DFT results

| Crystal | Symmetry | Case | Method | Surface energy σ [J m-2] |
|---|---|---|---|---|
| Mg8Ag2In | Imm2 | (010) surface, 7.1 Å film | DFT (PBEsol) | 0.8 |